Simulation summary

a single N-for-O substitution in an amorphous InGaZnO<sub>4</sub> model obtained by cooling at 270 K ps⁻¹ (in place of an O atom that was bonded to Zn at 1.87 and 1.98 Å and In at 2.08 and 2.22 Å, Fermi level at the bottom of the conduction band, with 1/2 N<sub>2</sub> and 1/2 O<sub>2</sub> as references) was studied in r2SCAN (remark: a learned potential made the glass; not checked against measurements, and a related check on crystals missed; one site in one model), where its formation energy in charge state -1 equals 4.27 eV.
Within rev-vdW-DF2, Br substitutional at the Se site of freestanding single-layer GaSe (remark: such values missed their lab check) is found to have a (1+/0) donor level above the valence band of 1.48 eV, a (1+/0) donor level below the conduction band of 0.38 eV, a (+1/0) charge transition level relative to the vacuum level of -4.54 eV, a (0/1−) acceptor level above the valence band of 1.59 eV, a (0/1−) acceptor level below the conduction band of 0.27 eV and a (0/-1) charge transition level relative to the vacuum level of -4.42 eV.
Within r2SCAN, an interstitial aluminum atom in B20 ruthenium monosilicide is found to have a closest aluminum–silicon distance, charge state +3 of 2.25 angstrom and a closest aluminum–silicon distance, charge state +2 of 2.25 angstrom.
Zr monovacancy in a-Ru<sub>50</sub>Zr<sub>50</sub> (averaged over the different sites) was studied in r2SCAN (remark: not checked against measurements; a learned potential made the glass; only 1 site gave a value; sites were chosen for an easy hop of the host's atom), where its vacancy formation energy with μ_Zr = E<sub>bulk</sub>(Zr) equals 3.12 eV.
a free-standing (111) film of 2 cation layers cut from polar orthorhombic (Pca21) ZrO2 (polar axis c, with 4 H2O taken up on each face and 1 × (H⁺ taken off on the positive face and H⁺ added on the negative face) per 46 Å² cell) was studied in r2SCAN+rVV10 (remark: not checked against measurements), where its average M–OH distance for OH bridging 2 metal centers on the P+ side equals 2.19 angstrom, its mean Bader charge of μ_2-OH on the face at the positive end of the polarization equals -0.70 e, its average length of the bond from H<sub>2</sub>O to its 1 coordinating metal ion at the positive polar termination equals 2.31 angstrom and its mean Bader charge on H<sub>2</sub>O bonded to 1 cation at the positive polar face equals -0.01 e.
Within PBEsol ΔSCF on r2SCAN+rVV10 geometries, an O atom (in CHO2; bonded to C, and to Si of the surface) of reacted HCOOH (split into CHO2 (on Si) and H (on O)) on dried non-crystalline SiO<sub>2</sub> with strained, surface-exposed Si and free OH at an areal density of 1.4 nm⁻² (surface coverage 0.69 nm⁻²) (remark: its lab check passed, but had no case like this; one small patch, and a learned potential made the glass; the surface is metastable, as it has a lower form; other products may be lower) is found to have an O 1s core ionization energy (relative to the vacuum level of the surface with no adsorbate, calibrated using one experimental peak) of 539.68 eV and an O 1s chemical shift referenced to the substrate's own O 1s line of 1.51 eV.
Within r2SCAN on r2SCAN+rVV10 geometries, reacted B2H6 (split into B2H5 (on Co) and H (on Co)) on Co(0001) (clean surface) (surface coverage 1.19 nm⁻²) (remark: other products may be lower) is found to have a work function with the adsorbate present of 4.73 eV.
An O atom (bonded to 4 Al at 1.88 to 2.15 Å; 1.8 Å into the amorphous Al2O3 from the interface) in a stack of Al<sub>2</sub>O<sub>3</sub> film on the As-terminated In<sub>0.5</sub>Ga<sub>0.5</sub>As(001) substrate was studied in HSE06 ΔSCF (remark: atoms' shifts narrowly missed their lab check; one small model of the interface; the alloy is an ordered stand-in), where its O 1s binding energy shift relative to the average inside the amorphous Al<sub>2</sub>O<sub>3</sub> equals -0.45 eV.
A vacancy of Zr in ZrSiO4 [I41/amd] (charge +1, spin 1/2, about C1 symmetry, nucleus: O with 2 O at 1.42 to 1.43 Å, part of the defect, 2.97 Å from the atom with the most spin) was studied in HSE06 (remark: the state is in doubt), where its ¹⁷O HFC principal value A<sub>ii</sub> (lowest in magnitude) equals -0.34 MHz, its intermediate-magnitude principal value of the ¹⁷O hyperfine tensor equals 0.68 MHz, its largest-magnitude principal value of the ¹⁷O hyperfine tensor equals 0.73 MHz and its core contribution to the ¹⁷O Fermi contact term equals 0.01 MHz.
Within LAK on r2SCAN geometries, an O atom (bonded to 2 Ga and 2 Zn; 2.84 Å from the defect) at interstitial H (charge +1; as a hydroxyl; nearest metals Zn at 2.4 Å, In at 2.5 Å, In at 2.8 Å, Ga at 2.9 Å and Zn at 2.9 Å) in amorphous InGaZnO_x (In/Ga/Zn molar ratio 1/3/2) (remark: such values missed their lab check; a learned potential made the glass; the sign means little, as η is near 1) is found to have a ¹⁷O NMR quadrupolar coupling parameter C_Q of 2.29 MHz.
N-site S at the (111) ISF in aluminium nitride [F-43m] (charge q = +1, vs. the same site in the bulk on the polar fault's lower-energy side) was studied in r2SCAN (VASP) (remark: not checked against measurements; uncertain by about 0.02 eV from the potential step across the fault), where its site energy E<sub>site</sub> in hexagonal (ABA) stacking at a distance of 0.3 Å from the central plane of the fault in the anion-face direction equals 0.507 eV, its E<sub>site</sub> at d = 2.2 Å from the fault center (cation-face side, hexagonal layer) equals 0.147 eV, its E<sub>site</sub> (cubic stacking, 2.8 Å from the fault midplane toward the anion face) equals 0.542 eV, its E<sub>seg</sub> (cubic stacking, 4.7 Å from the fault midplane toward the cation face) equals -0.078 eV and its E<sub>seg</sub> (cubic stacking, 12.3 Å from the fault midplane toward the cation face) equals 0.003 eV.
HF on Si<sub>0.5</sub>Ge<sub>0.5</sub>(100) where every dimer has OH on its Si atom and H on its Ge atom, these alternating sides along the row (molecular adsorption, coverage 0.82 nm⁻²) was studied in RPA@PBEsol//r2SCAN+rVV10 (remark: not checked against measurements; one random arrangement of the alloy), where its E<sub>ads</sub> (negative for stable adsorption) equals -0.56 eV.
The reaction O-H* + CoCp2 → O-Co(C5H5)* + CpH (CoCp2 = bis(cyclopentadienyl)cobalt) on Cu2O(100) with 5.6 bridging OH per nm² (a model of copper's native oxide) (1.43 nm² cell, gas at 10 Pa) was studied in transition-state theory on optB88-vdW//r2SCAN+rVV10 (remark: r2SCAN+rVV10 missed its lab check on sticking probabilities; a spin crossing wasn't calculated; its electronic state is in doubt), where its log10 of the net rate per site in s⁻¹ at 150 °C, for this reaction in the absence of competing ones equals -6.3, its log10 of the net rate per site in s⁻¹ at 250 °C, for this reaction in the absence of competing ones equals -5.4, its log10 of the net rate per site in s⁻¹ at 350 °C, for this reaction in the absence of competing ones equals -4.7 and its log10 of the net rate per site in s⁻¹ at 450 °C, for this reaction in the absence of competing ones equals -4.2.
Within rev-vdW-DF2, an adlayer of AlF on Ir(111) (1.03 nm² cell) is found to have an electron work function at a surface coverage of 1.0 nm⁻² of 6.08 eV, a q<sub>Bader</sub> per adsorbate (average, 1.0 nm⁻²) of 1.28 e, an electron work function at a surface coverage of 3.9 nm⁻² of 4.85 eV, a q<sub>Bader</sub> per adsorbate (average, 3.9 nm⁻²) of 1.30 e, an electron work function at a surface coverage of 7.8 nm⁻² of 4.47 eV and a q<sub>Bader</sub> per adsorbate (average, 7.8 nm⁻²) of 1.29 e.
monoclinic (P21/c) HfO2 with V on 3.12% of the cation sites and N on 1.56% of the anion sites (stress-free, one quasi-random Hf31VO63N cell) was studied in r2SCAN+rVV10, where its density equals 10.044 g cm⁻³ and its effective IR-active phonon frequency equals 343 cm⁻¹.
polar orthorhombic (Pca21) Hf<sub>0.5</sub>Zr<sub>0.5</sub>O<sub>2</sub> with Co on 3.12% of the cation sites and compensating vacancies on 1.56% of the O sites (zero stress, single Zr<sub>16</sub>Hf<sub>15</sub>CoO<sub>63</sub> SQS, homogeneous polarization switching via Pbcm, O ions crossing the cation planes) was studied in HSE06 on r2SCAN+rVV10 geometries (remark: not checked against measurements), where its energy barrier to polarisation reversal, ΔE<sub>b</sub> equals 172.2 meV per formula unit.
gaseous SbH2I (name: dihydridoiodoantimony) was studied in ωB97M-V without VV10//ωB97X-D3(BJ), where its permanent dipole moment equals 1.94 D.
Within PW6B95-D3(BJ)//ωB97X-D3(BJ), the silylation channel of the gas-phase Al(C<sub>2</sub>H<sub>5</sub>)<sub>3</sub> + SiH<sub>4</sub> reaction leading to Al(C<sub>2</sub>H<sub>5</sub>)<sub>2</sub>(SiH<sub>3</sub>) + C<sub>2</sub>H<sub>6</sub> (remark: not checked against measurements) is found to have an enthalpy change of the reaction at 298 K of -18.5 kJ mol⁻¹.
the oxidation of the Ge–Sn linkage in the GeSn model compound Ge(OH)<sub>3</sub>–SnH<sub>3</sub> with AcOOH in H2O (microsolvated by 3 additional H2O, c(etchant) = 1 mol/L, oxidation in multiple steps) was studied in ωB97M-V/SMD//B3LYP-D4 (remark: this method missed its lab check; B3LYP-D4 and ωB97M-V disagree, so the saddle may be misplaced), where its gas-phase electronic energy term in the Gibbs free energy barrier ΔG‡ at 25 °C equals -4.0 kJ mol⁻¹, its continuum solvation contribution to the Gibbs energy of activation at 25 °C equals 45.8 kJ mol⁻¹, its zero-point component ΔE<sub>ZPE</sub> of the Gibbs activation energy at 25 °C equals 3.0 kJ mol⁻¹, its ΔH<sub>therm</sub> contribution to ΔG‡(25 °C) equals 0.2 kJ mol⁻¹ and its −TΔS contribution to ΔG‡ at 25 °C equals 53.1 kJ mol⁻¹.
the third transition state in the aqueous cleavage of the Si-O bond of Si(OH)3-OB(OH)2 (a cluster model of borosilicate glass) by water (3 further explicit waters, in pure water, associative path; at this point: Si-O breaks and H transfer) was studied in ωB97M-V/SMD//B3LYP-D4, where its Wiberg bond order between the central Si and the leaving O equals 0.40, its q<sub>IAO</sub>(central Si) equals 1.88 e and its IAO charge on the leaving O equals -0.77 e.
A Ga atom (bonded to 5 O; 3.75 Å from the defect) at an O vacancy (charge 0; the missing O was bonded to 2 Ga and 1 Zn; nearest metals Ga at 1.6 Å, Ga at 1.8 Å, Zn at 2.5 Å, Ga at 3.0 Å and Ga at 3.3 Å) in amorphous Ga-Zn mixed oxide with a molar Ga-to-Zn ratio of 5:1 was studied in r2SCAN (remark: not checked against measurements; a learned potential made the glass; with the core hole its sign may differ), where its initial-state Ga 1s binding energy relative to the average for gallium in the defect-free film equals 0.19 eV and its defect-induced initial-state shift in the Ga 1s binding energy of the same atom equals -0.10 eV.
a free pair of neutral xenon and iridium atoms (different orbitals for different spins, lowest state found) was studied in scalar-relativistic Hartree-Fock (remark: unlike r2SCAN's), where its N<sub>α</sub> − N<sub>β</sub> at R = 2.4 Å equals 3.
The hafnium self-interstitial in baddeleyite-type hafnium(IV) oxide (N↑ − N↓ equivalent to 1 μB at q = +1 and 0 μB at q = 0, higher-lying local minimum at q = +1) was studied in r2SCAN (remark: such energies were too low in their lab check), where its photon energy of vertical emission on electron capture at charge +1, if radiative equals 0.12 eV and its vertical defect-to-conduction-band transition energy, initial charge 0 equals 1.46 eV.
Si-substituted wurtzite Al<sub>0.67</sub>Sc<sub>0.33</sub>N (cation-site fraction 18.8%) with compensating cation vacancies (cation-site fraction 6.25%) (zero stress, single Al<sub>20</sub>Sc<sub>16</sub>Si<sub>9</sub>N<sub>48</sub> SQS, monodomain state) was studied in r2SCAN (remark: the same calculation in r2SCAN+rVV10 missed its lab check), where its 33 component of the piezoelectric strain tensor d equals 21.1 pm/V, its 31 component of the piezoelectric strain tensor d equals -7.1 pm/V, its 15 component of the piezoelectric strain tensor d equals -1.8 pm/V and its d33,f (clamped film, along c) equals 12.63 pm/V.
Within r2SCAN with HSE06 band edges, Na on Si's site in β-Si3N4 [P63/m] (remark: an unsure finite-size correction) is found to have a no-phonon line energy for electron trapping by the defect in charge state -2 of 3.16 eV, a lattice relaxation energy for electron capture by the -2 charge state of 1.09 eV and a PL band width W(300 K) for electron capture by the -2 state of 0.75 eV.
atomic F adsorbed on Si-terminated ZrSi2(021) (axes c < a < b) was studied in detailed balance with unit sticking on optB88-vdW//rev-vdW-DF2 (remark: the same calculation in rev-vdW-DF2 missed its lab check on binding energies), where its log10 of the desorption rate constant in s⁻¹ at 200 °C equals -41.7, its log10 of the desorption rate constant in s⁻¹ at 300 °C equals -31.8 and its log10 of the desorption rate constant in s⁻¹ at 400 °C equals -24.9.
the gas-phase reaction Sn(NEt2)4 → Sn(NHEt)(NEt2)3 + C2H4 was studied in transition-state theory on ωB97M-V//PBE0-D3(BJ) (remark: not checked against measurements), where its log10(k∞/s⁻¹) at 200 °C equals -15.9, its log10(k∞/s⁻¹) at 300 °C equals -10.8 and its log10(k∞/s⁻¹) at 400 °C equals -7.1.
The band of the skeletal bend at CH bonded to two C (mixed with the skeletal bend at C bonded to three C; one mode per cell) at the reacting site after the step O-H* + Hf(MeCp)2Me(OMe) → O-Hf(MeCp)2(OMe)* + CH4 on hydroxyl-terminated α-Al<sub>2</sub>O<sub>3</sub>(0001) (15.3 μ-OH/nm²) (cell area 1.4 nm²) was studied in PBEsol (remark: such values missed their lab check in r2SCAN+rVV10; the product may have lower forms), where its harm. freq. equals 587 cm⁻¹.
the elementary step MoO<sub>2</sub>(CH<sub>3</sub>)I* + * → MoO<sub>2</sub>I* + CH<sub>3</sub>* on Mo(110) was studied in harmonic transition-state theory on optB88-vdW//rev-vdW-DF2 (remark: the same calculation in rev-vdW-DF2 missed its lab check on barriers; a bond is so stretched that an adsorbate may be little more than its pieces; the barrier may be too low, as DFT didn't follow the whole path), where its 300 °C reverse rate constant per site at unit coverages, log10(k/s⁻¹) equals 5.1.
the gas-phase dissociation ZrCl(NMe2) → Zr(NMe2) + Cl was studied in B2GP-PLYP-D3(BJ)//ωB97X-D3(BJ) (remark: not checked against measurements; a ground state's spin is unsure), where its bond dissociation energy D_0 equals 5.27 eV.
Within HSE06, H interstitial in amorphous In-Ga-Zn-O (In:Ga:Zn = 2:1:3) (mean value over the sites) (remark: a learned potential made the glass; not checked against measurements; only 10 of 28 sites gave a value; in r2SCAN it would probably ionise first at some sites; a larger cell would probably lower r2SCAN's barrier at most sites) is found to have a smallest single-jump barrier for metal-bonded H to form a hydroxyl group, charge state -1 of 1.03 eV.
La on Hf's site in 1T-HfS2 [P-3m1] was studied in r2SCAN+rVV10 with HSE06 band edges (remark: not converged with the cell's size; a charge may not be stable; less sure for a partly filled d or f shell; this method missed its lab check), where its (3+/1−) transition level above the valence band equals 0.12 eV and its (3+/1−) transition level below the conduction band equals 1.73 eV.